According to hybrid DFT (HSE06), a Ge3≡Ge• dangling bond near the GeO2/Ge(110) interface (0.9 Å on the germanium side of interface no. 1) (remark: one site in one model; this method failed its lab check on Si and SiC) has an ε(0/-1) − E_VBM, Ge of 0.11 eV.

According to hybrid DFT (HSE06), Ge_db + Cl (site back-bonded to three Ge) near the interface of a HfO2 film on a Ge(001) substrate (in the germanium, 0.4 Å away from interface 1 with HfO2, top (001) face) (remark: one site in one model; one charge is only metastable; a lower structure may be missing; the passivant also bonds to other atoms; this method missed its lab check) has an ε(+2/0) − E_VBM, Ge of -0.49 eV.